Computed values

Experimentally, bulk Ga0.5In0.5As (alloy, F-43m) has a band gap of 0.81 eV. According to GGA-PBEsol, the (11-20) surface of InGaAs2 (space group P3m1) (4.1 Å film) has a calculated band gap of 1.68 eV.
According to GGA-PBEsol, PtPd3Ni2Si3 (space group Amm2) has a formation energy of -0.72 eV/atom.